Calculated properties

## HfGe2 (Cmcm)
PBEsol results
DOS within ~0.2 eV of E$_F$: 0.277 states/eV per atom

## InTe2 (P-3m1)
r2SCAN results
DOS within ~0.2 eV of E$_F$: 0.568 states/eV per atom
average v$_F$: 7.303 10⁵ m/s